## ErGa3 on 6H-SiC(000-1)
r2SCAN results
interfacial energy γ: 1.35 J/m^2

## NbPtSi/β-Ga₂O₃(001)
r2SCAN results
interfacial energy γ: 1.80 J/m^2

## V₃Pd/AlGaN₂(0001)
r2SCAN results
interfacial energy γ: 0.64 J/m^2

## Ru₂B₃/AlN(0001)
r2SCAN results
interfacial energy γ: 1.86 J/m^2

## ZrSi on ZnSe(110)
r2SCAN results
interfacial energy γ: -0.48 J/m^2

## RuSb on InAlAs2(001)
r2SCAN results
interfacial energy γ: 0.88 J/m^2

## ZrBi/Si(111)
r2SCAN results
interfacial energy γ: 0.32 J/m^2

## Ti₃Ir/GaSb(001)
r2SCAN results
interfacial energy γ: 0.37 J/m^2

## ZrOs on AlGaN2(0001)
r2SCAN results
interfacial energy γ: 1.12 J/m^2

## PtSi/Si(111), with interfacial Sc
r2SCAN results
interfacial energy γ: 0.24 J/m^2

## HfH₂/Ge(001)
r2SCAN results
interfacial energy γ: 0.88 J/m^2

## PdBi₂/ZnO(0001̄)
r2SCAN results
interfacial energy γ: 1.17 J/m^2

## LaPt₂/6H-SiC(0001)
r2SCAN results
interfacial energy γ: 1.12 J/m^2

## TaPd₂/AlGaN₂(101̄0)
r2SCAN results
interfacial energy γ: 1.58 J/m^2

## ZrRh₃/InGaP₂(001)
r2SCAN results
interfacial energy γ: -0.22 J/m^2

## YAu/Ge(111)
r2SCAN results
interfacial energy γ: -0.06 J/m^2